Simulation summary

At the r²SCAN level, In2CoFe4 in R-3m (+1.5% [0001] uniaxial strain) shows a magnetic moment per atom of 1.63 Bohr magnetons per atom.